DFT results

When the neutral point defect V_Al (site 2 of 5) in titanium aluminide in P3m1 (40-atom cell, Al-rich) is calculated with HSE06 (remark: doubtful: it includes the strain energy of another functional's geometry), the formation enthalpy is 0.9 eV.
When a FrLuSe2(11-20) slab in R-3m (4.1 Å film) is calculated with r2SCAN, the conduction band minimum below the vacuum level is 2.1 eV.
When the point defect Fe_Si in magnesium orthosilicate in P-3m1 (1 in 6) is calculated with DD-r2SCANH, the calculated energy separation between the highest filled and lowest empty states is 2.799 eV, the net spin magnetisation per cell is 4 Bohr magnetons and the largest atomic spin magnetic moment is 3.815 Bohr magnetons.
We ran PBEsol on In substituting for Hg in SrHgO2 in R-3m (1 in 7) and found that its net spin magnetisation per cell is 0.932 Bohr magnetons and its largest atomic spin magnetic moment is 0.170 Bohr magnetons.
When an In3Se(10-10) slab in R-3m (6.8 Å film) is calculated with EV93, the DOS within ~0.2 eV of EF is 0.347 states/eV per atom.
We ran r2SCAN+D3(BJ)+SOC on the neutral point defect Au_Sn in Zr6AuSn2 in P31m (27-atom cell) and found that its DOS within ~0.4 eV of EF is 1.009 states/eV per atom.
When the (001) surface of MoIrAl in Imma (11.2 Å film) is calculated with HSE06, the DOS within ~0.2 eV of EF is 0.383 states/eV per atom.
We ran SG4 on the (010) surface of Ge3O4 in Pbam (20.9 Å film) and found that its calculated E_gap is 1.7 eV.
When PrAlGe in I41md is calculated with MACE-MPA-0 (machine-learned potential), the formation energy per atom is -0.7 eV/atom.
We ran LDA on the point defect W_Ti in TiFe4Au in F-43m (1 in 4) (remark: doubtful) and found that its DOS within ~0.4 eV of EF is 1.045 states/eV per atom, its spin polarisation of the electronic states near the Fermi level is -20.08 %, its net spin magnetisation per cell is 25.76 Bohr magnetons and its largest atomic spin magnetic moment is 1.859 Bohr magnetons.
When Ti4RuAg in P4/mmm is calculated with mBEEF, the calculated E_gap is 0.0 eV.
When ZnSc2SnN4 in Pm is calculated with LAK, the electron band mass is 0.22 m₀.